monoclinic hafnium oxide, substitutional Ba impurity at the Hf site (Ba_Hf), net spin 0 μB at charge 0 and 1 μB at charge -1 / HISS (remark: a lower electronic state was found; one charge is never the lowest (negative U); such values missed their lab check) / relaxation energy in charge state 0, from the equilibrium geometry of charge state -1 2.81 eV / S (q = 0, from the q = -1 geometry) 54 / effective phonon energy ħΩ in charge state 0, along the 0/-1 configuration coordinate 50 meV / relaxation energy in charge state -1, from the equilibrium geometry of charge state 0 4.42 eV / S (q = -1, from the q = 0 geometry) 130 / effective phonon energy ħΩ in charge state -1, along the 0/-1 configuration coordinate 32 meV